formula	symmetry	theory	density of states within about 0.2 eV of the Fermi level [states/eV per atom]	mean Fermi velocity [10⁵ m/s]
Mg₂GaGe	#160	TM	0.398	7.974